DFT results

| crystal | case | functional | remark | result |
|---|---|---|---|---|
| Zr(NMe2)4 adsorbed on hydroxylated bixbyite In2O3(111), with 3.4 bridging OH per nm² | coverage 0.56 per nm², reacted: ZrC8H25N4 (with H from the surface, on In and O) | ωB97M-V//r²SCAN+rVV10 | not checked against measurements; other products may be lower | reactive chemisorption energy, gas-phase reference (negative = exothermic) -3.08 eV |
| vapor-phase oxidative addition (OA) step Ru(CH$_2$CHCHCH$_2$)(CO)$_2$ + CH$_3$OH → RuH(CH$_2$CHCHCH$_2$)(CH$_3$O)(CO)$_2$ | - | PBE0-D3(BJ)//ωB97X-D3(BJ) | the same calculation in ωB97M-V missed its lab check on activation energies; part of the path wasn't followed, so the barrier may be higher | 298 K activation enthalpy for the singlet channel measured from the separated-reactant asymptote 88.4 kJ mol⁻¹ |